{"compound": "methylated amorphous SiO2 (a model of SiOCH), with 2.8 Si-CH3 and 1.4 OH per nm²", "system": "reaction O-H* + Ru(tmm)(CO)3 → O-Ru(CO)3(tmm·H)* (Ru(tmm)(CO)3 = tricarbonyl(trimethylenemethane)ruthenium) at a full inhibitor layer of (3-aminopropyl)triethoxysilane (bound by APTES + H* → SiC7H18NO2* + C2H6O; 0.7 per nm²), 1.45 nm² cell", "method": "r²SCAN+rVV10", "remark": "one patch of a glass that a learned potential made; the slab may have a lower form", "Bader charge of the reacting O atom at the transition state [e]": -1.47, "Bader charge of the reacting H atom at the transition state [e]": 0.60, "Bader charge of the reacting Ru atom at the transition state [e]": 0.95, "Bader charge of the reacting C atom at the transition state [e]": -0.15}